When aqueous-phase Si–N bond cleavage by H2O in the silicon nitride model cluster Si(NH2)2F-NHSiH3 (1 further explicit water, in pure water, associative path) is calculated with ωB97M-V/SMD//B3LYP-D4 (remark: this method missed its lab check), the electronic energy of the third intermediate relative to the separated reactants (adduct) is -36.9 kJ/mol, the electronic energy of the fourth transition state relative to the separated reactants (Si-N breaks) is -21.4 kJ/mol and the electronic energy of the product complex relative to the separated reactants is -112.8 kJ/mol.

When a substitutional iron impurity at the zinc site in wurtzite ZnO (isotropic average, +1 charge state, 5 unpaired spins, electron-phonon scattering not included) is calculated with PBEsol (partly with r2SCAN force constants) + T-matrix and Boltzmann transport (remark: the same calculation in r2SCAN missed its lab check on dopants that give free carriers; the defect's scattering is probably a little low; leaves out scattering by the defect's spin or reorientation), the threshold defect concentration (lowering the lattice thermal conductivity at 300 K by 10%) is 1.5e+20 cm⁻³.